DFT results

TASK run on H_i near the interface of Al0.5Ga0.5N grown pseudomorphically on GaN(0001), 2.4 Å into the Al0.5Ga0.5N from interface 1, the Ga face, (0001), of GaN against Al0.5Ga0.5N, bonded to 1 N at charge +1, bonded to 1 Al + 2 Ga at charge -1 (remark: one site in one model; the same calculation in HSE06 missed its lab check) finished: spacing of the (q/q−1) and (q+1/q) charge transition levels, U_eff = ε(q/q−1) − ε(q+1/q), at q = 0 = -1.90 eV